Simulation summary

Within r2SCAN+rVV10, amorphous ITO (Sn:In = 53:47) (remark: a learned potential made the glass) is found to have a material density of 6.723 g/cc, a modulus of elasticity of 125 GPa, an average coordination number of the cations of 5.87, an average distance between bonded atoms of 2.112 Å and an E_form of -1.78 eV/atom.

Within r2SCAN+rVV10, amorphous In66Sn24Ge10 oxide (remark: a learned potential made the glass) is found to have a material density of 6.637 g/cc, a modulus of elasticity of 111 GPa, an average coordination number of the cations of 5.64, an average distance between bonded atoms of 2.109 Å and an E_form of -1.79 eV/atom.

amorphous Si38Mg31Y19Al12 oxynitride with 18% N was studied in r2SCAN+rVV10 (remark: a learned potential made the glass), where its material density equals 3.412 g/cc, its modulus of elasticity equals 116 GPa, its average coordination number of the cations equals 4.76, its average distance between bonded atoms equals 1.976 Å and its E_form equals -2.82 eV/atom.

amorphous aluminum tantalum oxide (Al0.82Ta0.18O1.68) was studied in r2SCAN+rVV10 (remark: a learned potential made the glass), where its material density equals 4.552 g/cc, its modulus of elasticity equals 148 GPa, its average coordination number of the cations equals 4.83, its average distance between bonded atoms equals 1.848 Å and its E_form equals -3.17 eV/atom.

Within r2SCAN+rVV10, amorphous La39Hf33Zr28 oxynitride with 43% N (remark: a learned potential made the glass) is found to have a material density of 7.079 g/cc, a modulus of elasticity of 111 GPa, an average coordination number of the cations of 5.88, an average distance between bonded atoms of 2.292 Å and an E_form of -2.79 eV/atom.

amorphous hafnium zirconium tantalum titanium oxide (Zr/(Hf+Zr+Ta+Ti) = 0.3, Ta/(Hf+Zr+Ta+Ti) = 0.28, Ti/(Hf+Zr+Ta+Ti) = 0.12) was studied in r2SCAN+rVV10 (remark: a learned potential made the glass), where its material density equals 7.084 g/cc, its modulus of elasticity equals 117 GPa, its average coordination number of the cations equals 6.06, its average distance between bonded atoms equals 2.058 Å and its E_form equals -3.43 eV/atom.

Within r2SCAN+rVV10, amorphous In73Ge14Al13 oxide (remark: a learned potential made the glass) is found to have a material density of 6.233 g/cc, a modulus of elasticity of 107 GPa, an average coordination number of the cations of 5.46, an average distance between bonded atoms of 2.086 Å and an E_form of -1.97 eV/atom.

amorphous lead niobium hafnium bismuth oxide (Nb/(Pb+Nb+Hf+Bi) = 0.27, Hf/(Pb+Nb+Hf+Bi) = 0.2, Bi/(Pb+Nb+Hf+Bi) = 0.08) was studied in r2SCAN+rVV10 (remark: a learned potential made the glass), where its material density equals 7.691 g/cc, its modulus of elasticity equals 54.4 GPa, its average coordination number of the cations equals 5.59, its average distance between bonded atoms equals 2.257 Å and its E_form equals -2.42 eV/atom.

Within r2SCAN+rVV10, amorphous hafnium aluminum zirconium titanium oxide (Al/(Hf+Al+Zr+Ti) = 0.26, Zr/(Hf+Al+Zr+Ti) = 0.22, Ti/(Hf+Al+Zr+Ti) = 0.07) (remark: a learned potential made the glass) is found to have a material density of 6.938 g/cc, a modulus of elasticity of 141 GPa, an average coordination number of the cations of 6.02, an average distance between bonded atoms of 2.049 Å and an E_form of -3.56 eV/atom.

Within r2SCAN+rVV10, amorphous tantalum zirconium hafnium oxide (Zr/(Ta+Zr+Hf) = 0.38, Hf/(Ta+Zr+Hf) = 0.23) (remark: a learned potential made the glass) is found to have a material density of 7.321 g/cc, a modulus of elasticity of 116 GPa, an average coordination number of the cations of 6.20, an average distance between bonded atoms of 2.066 Å and an E_form of -3.40 eV/atom.

Within a learned potential, amorphous Si83Al17 oxide is found to have a mass density ρ_m of 2.255 g/cc, an atomic number density of 67.63 atoms/nm³ and an average coordination number of the cations of 4.01.

Within DFT (r2SCAN), amorphous Co-B-Fe-Nb (27 at.% B, 16 at.% Fe and 15 at.% Nb, balance Co) (remark: a learned potential made the glass) is found to have a material density of 7.962 g/cc, an average coordination number of 11.9, an average distance between bonded atoms of 2.456 Å and an E_form of -0.0847 eV/atom.